r2SCAN+rVV10 predicts that the reaction H2Se(g) → SeH* + H* (dissociative adsorption; SeH goes to the In atom and H to the P atom) at two bonded surface atoms (bare In and bare P) on clean (110)-oriented InP surface (surface cell area 1.47 nm²) has a Bader partial charge of the reacting phosphorus atom at the transition state of -0.81 e, a Bader partial charge of the reacting indium atom at the transition state of 0.96 e, a Bader partial charge of the reacting selenium atom at the transition state of -0.18 e and a Bader partial charge of the reacting hydrogen atom at the transition state of 0.07 e.
r2SCAN+rVV10 predicts that the reaction C2H5* + H* → C2H6(g) (recombinative desorption) at two bonded surface atoms (Ga-C2H5 and P-H) on (110) face of GaP, otherwise bare (1.25 nm² surface cell) (remark: charges from the smooth valence density) has an AIM charge of the reacting P atom in the transition structure of -0.71 e, an AIM charge of the reacting Ga atom in the transition structure of 0.93 e, an AIM charge of the reacting H atom in the transition structure of 0.03 e and an AIM charge of the reacting C atom in the transition structure of -0.36 e.